At the DFT-r2SCAN level, GaSb (F-43m) (in uniaxial strain normal to (111), lateral lattice held) (remark: not checked against measurements) shows an ideal strength under uniaxial strain (first maximum of the true stress) of 9.64 GPa, an engineering strain corresponding to the ideal tensile strength of 15 % and an ideal strength normalized by the longitudinal modulus of 0.087.